DFT results

α-alumina (R3̄c), pair made of a vacant Al site and a F substitutional on O (Va(Al)–F(O)), charge -1, spin 1/2, about C1 symmetry, nucleus: Al with 6 O at 1.83 to 1.99 Å, 1.93 Å from the atom with the most spin by HSE (remark: the isotropic part lacks core polarization) -> principal ²⁷Al hyperfine value (smallest in size) -21.1 MHz, principal ²⁷Al hyperfine value (middle in size) -24.7 MHz, principal ²⁷Al hyperfine value (largest in size) -24.9 MHz
2H-aluminum nitride, N self-interstitial (Nᵢ), charge 0, spin 1/2, about Cs symmetry, nucleus: Al with 4 N at 1.84 to 1.87 Å, 1.84 Å from the atom with the most spin by HSE (remark: the isotropic part lacks core polarization) -> principal ²⁷Al hyperfine value (smallest in size) -21.2 MHz, principal ²⁷Al hyperfine value (middle in size) -21.5 MHz, principal ²⁷Al hyperfine value (largest in size) -23.4 MHz